Calculated properties

Compound  System  Functional  Remark  a_iso(²⁷Al) [MHz]  ²⁷Al dipolar hyperfine coupling b (A_∥ = a_iso + 2b) [MHz]
wurtzite aluminium nitride  Sc_{Al}-V_{Al}, charge -1, spin 1, about Cs symmetry, nucleus: Al with 4 N at 1.87 to 1.89 Å, 1.89 Å from the atom with the most spin, mean of 2 alike  r2SCAN on HSE06 geometries  the isotropic part lacks core polarization  -12.5  0.59